DFT results

Ba2ScAsS3O3 [Fmm2]
functional: rVV10
remark: doubtful: it includes the strain energy of another functional's geometry
ΔE$_{mix}$ vs. Fm$\bar{3}$m Ba$_{2}$ScAsO$_{6}$ and Fm$\bar{3}$m Ba$_{2}$ScAsS$_{6}$: 167.8 meV/atom